Simulation summary

When Ca10V3O12(PO4)3F2 (space group P-6) is calculated with DFT (r2SCAN), the volume is 13.0 Å³/atom.

We ran r²SCAN+U+rVV10 on In4VCl6 (space group P4/mnc) and found that its quadrupole coupling size (V) is 1.21 MHz and its highest NQR line (V) is 0.258 MHz.

When LaZnIn4 (space group P21/m) is calculated with DFT (r2SCAN), the formation energy is -0.37 eV/atom.

We ran DFT (r2SCAN) on Na5Cu3(PO4)4 (space group P-1) and found that its states at the Fermi level per eV per atom of its element (Cu 3d) is 0.33, its states at the Fermi level per eV per atom of its element (P 3p) is 0.003 and its states at the Fermi level per eV per atom of its element (O 2p) is 0.060.

When Y5Co2 (space group C2/c) is calculated with DFT (r2SCAN), the states at the Fermi level is 0.94 per eV per atom.

When Ca3Au (space group P21/m) is calculated with DFT (r2SCAN), the plasma frequency is 3.10 eV, the rms Fermi velocity is 3.78 ×10⁵ m/s, the resistivity times mean free path is 21.2 ×10⁻¹⁶ Ω m², the lowest plasma frequency is 2.82 eV, the highest plasma frequency is 3.33 eV and the resistivity times mean free path along best axis is 19.7 ×10⁻¹⁶ Ω m².

When KBe2InF8 (space group C2/m) is calculated with DFT (r2SCAN), the electron mass (along b) is 0.77 m_e, the electron mass (at 2° from a) is 0.84 m_e and the electron mass (at 2° from the normal to the ab plane) is 1.5 m_e.

When NaMgAlCl6 (space group P-31c) is calculated with DFT (r2SCAN), the electron mass (in the ab plane) is 0.52 m_e and the electron mass (along c) is 0.54 m_e.

When Mn2Pd6B (space group Fm-3m) is calculated with DFT (r2SCAN), the unscreened plasma energy of free electrons is 4.65 eV, the lowest plasmon is 22.69 eV, the plasmonic quality −ε1/ε2 at 633 nm is 0.23, the sunlight absorbed by an opaque piece is 40 %, the daylight through a 10 nm film is 18 % and the mean interband ε2 from 800 to 2500 nm is 24.

When Rb2KAmCl6 (space group R-3m) is calculated with r²SCAN+rVV10, the nearest neighbours (Am–Cl) is 2.69 Å, the nearest neighbours (K–Cl) is 3.00 Å and the nearest neighbours (Rb–Cl) is 3.37 Å.

We ran r²SCAN+U on Tl3Zn2CrF9 (space group C2/m) and found that its site moments (Cr) is 3.14 μB.

When Sr3TiMo2O9 (space group C2) is calculated with r²SCAN+U, the elastic constant (C44) is 107 GPa, the elastic constant (C55) is 113 GPa, the elastic constant (C66) is 92.9 GPa, the elastic constant (C15) is 28.1 GPa, the elastic constant (C25) is -22.1 GPa and the elastic constant (C35) is 4.5 GPa.

When BaAuZn2Al (space group Imm2) is calculated with DFT (r2SCAN), the mean Bader charge (Ba) is 1.27 e, the mean Bader charge (Au) is -1.63 e, the mean Bader charge (Zn) is -0.29 e and the mean Bader charge (Al) is 0.94 e.

When TiV2O4 (space group Fd-3m) is calculated with r²SCAN+U, the magnetic moment is 0.00 μB/atom.

When CeYP2 (space group R-3m) is calculated with DFT (r2SCAN), the mean Bader basin volume (Ce) is 20.5 Å³, the mean Bader basin volume (Y) is 15.4 Å³ and the mean Bader basin volume (P) is 30.7 Å³.

When Cs4PbSn3Cl12 (space group Im-3m) is calculated with r²SCAN+rVV10, the mean Bader charge (Cs) is 0.90 e, the mean Bader charge (Pb) is 1.29 e, the mean Bader charge (Sn) is 1.34 e and the mean Bader charge (Cl) is -0.74 e.